Computed values

Q: What does r²SCAN give for a (110) slab of Ga2 Ge1 Nb2 Si1 in Amm2?
A: The surface energy σ is 1.62 J/m².

Task: estimate the HSE result for B2 Be1 O4 in I-42d.
Answer: cell volume per atom 6.5 Å3/atom

Task: estimate the vdW-DF-cx result for BiAsSe3 in P21/c.
Answer: net magnetization 0.00 μB per atom

Q: What does r2SCAN+rVV10 give for Ga2 Na1 Pt1 in Cmcm?
A: The bulk modulus K is 65 GPa.